- PdNbTa (space group P4/nmm, tetragonal), neutral missing tantalum atom (V_Ta), 24-atom cell, from the pure elements: r²SCAN+SOC (remark: doubtful: it includes the strain energy of another functional's geometry) formation energy E_f 3.06 eV
- AlTa3C2 MAX phase, magnesium replacing aluminum (Mg_Al), 25% Mg: vdW-DF3-opt1 mean density of states in a window of roughly ±0.4 eV centred on EF 0.295 states/eV per atom
- YRuAl11 (space group P-1), neutral Al vacancy (next to 12 Al, 1 Ru and 1 Y), 26-atom cell: PBEsol mean density of states in a window of roughly ±0.4 eV centred on EF 0.400 states/eV per atom
- Ti3Ru4Zn (space group R-3m), (11-20) surface, 8.6 Å film: PBEsol work function 4.71 eV
- Bi3Ag4Ba2Sb (space group C222, orthorhombic), lead replacing bismuth (Pb_Bi) (5-fold site), 1 in 9: PET-OMat-S (machine-learned potential) substitution energy E_sub 0.50 eV
- Y2Ge3 (space group Immm), neutral Ge vacancy (9-fold site), 25-atom cell, Y-rich: HSE06 (remark: doubtful: it includes the strain energy of another functional's geometry) formation energy E_f -0.20 eV
- Al2InAs2Sb (space group I-4m2, tetragonal): r²SCAN+D4+SOC E_f -0.39 eV per atom
- W2NbCN2 (space group Amm2, orthorhombic): PET-OMAD-S (machine-learned potential) bulk elastic modulus 350 GPa
- RhBr3 (space group C2/m, monoclinic), atomically thin sheet, 4 layers: HISS CBM depth below vacuum 4.29 eV
- (0 0 1)-oriented NiTa surface (space group P4/nmm, tetragonal), 17.3 Å film: PBEsol surface formation energy 3.51 J/m2
- Ag2La4As4SO (space group Cm, monoclinic): SevenNet-0 (machine-learned potential) modulus of rigidity (Hill average) 20.00 GPa, E_Hill 53.82 GPa, maximum phonon frequency at Γ (simulation cell) 377.6 cm^-1, Voigt-Reuss-Hill Poisson ratio ν_VRH 0.345, longitudinal wave velocity of the polycrystalline aggregate 3.687 km s⁻¹, transverse sound velocity vt of the polycrystalline aggregate 1.791 km s⁻¹
- Hg2MgBe2Se3Te2 (space group Cm): r2SCAN effective mass of electrons 0.13 m₀
- Cu4Ni3 (space group R3m, rhombohedral), silver replacing copper (Ag_Cu) (site 1 of 4), 6.25% Ag: PBEsol mean density of states in a window of roughly ±0.4 eV centred on EF 0.942 states/eV per atom, spin polarization near the Fermi level -24.28 %, total magnetic moment per cell 2.878 Bohr magnetons, maximum site-projected spin moment 0.439 Bohr magnetons
- NaMg2InSe4 (space group I-42m), (100) surface, 9.4 Å film: HSE06 mean nearest-neighbour distance 2.549 Å, film thickness t from the outermost nuclear positions 9.306 Å, shortest interatomic contact 2.436 Å
- (1 1 0)-oriented Pt8Co surface (space group I4/mmm, tetragonal), 17.5 Å film: GAM mean density of states in a window of roughly ±0.2 eV centred on EF 1.317 states/eV per atom, spin polarization near the Fermi level -40.02 %, maximum site-projected spin moment 2.255 Bohr magnetons
- InAl2As3 (space group Pmn21): PET-OMat-S (machine-learned potential) modulus of rigidity (Hill average) 33.96 GPa, E_Hill 85.69 GPa, Voigt-Reuss-Hill Poisson ratio ν_VRH 0.262, empirical Vickers hardness estimate 5.127 GPa, longitudinal wave velocity of the polycrystalline aggregate 4.951 km s⁻¹, transverse sound velocity vt of the polycrystalline aggregate 2.813 km s⁻¹
- MoNi14Ga (space group P4/mmm), neutral H interstitial, 32-atom cell, from the pure elements: PET-OMat-S (machine-learned potential) formation energy E_f -0.08 eV
- Sn2Al3RhLa3 (space group P31m, trigonal), germanium replacing tin (Ge_Sn), 1 in 6: SOGGA mean density of states in a window of roughly ±0.4 eV centred on EF 0.486 states/eV per atom
- PdPt6Mo (space group P4/mmm, tetragonal), copper replacing platinum (Cu_Pt) (next to 4 Pd and 8 Pt), 1 in 24: PBEsol substitution energy E_sub 0.21 eV
- Pt2HfMgAs2 (space group I-42d, tetragonal): r2SCAN density 10.78 g/cm^3, mean nearest-neighbour distance 2.637 Å, lattice constant a 6.104 Å, length of lattice vector c 12.28 Å, average bond length from As to its 10 closest atoms 2.895 Å
- Hf4S4Se3Te (space group P3m1, trigonal), chlorine replacing sulfur (Cl_S) (site 1 of 4), 1 in 12: rVV10 mean density of states in a window of roughly ±0.4 eV centred on EF 0.290 states/eV per atom
- Ni2B (space group I4/mcm, tetragonal), cadmium replacing nickel (Cd_Ni), 1 in 16: rMS-RPBEl (remark: doubtful: it includes the strain energy of another functional's geometry) substitution energy E_sub 2.44 eV
- Pb6STeSe4 (space group Cm, monoclinic): GFN1-xTB (tight binding) maximum phonon frequency at Γ (simulation cell) 253.8 cm^-1, Pb6STe5–Pb6SSe5 mixing energy (C2/m endmembers as reference) -5.295 meV atom⁻¹
- Zn3Au2Ni (space group P4/mmm, tetragonal): PBEsol lowest zone-center optical phonon frequency (negative if imaginary) 55.13 cm^-1